Rh₂ZnGa in No. 123
functional: r²SCAN
worst-axis resistivity scaling figure of merit ρ0 × λ: 12.4 ×10⁻¹⁶ Ω m²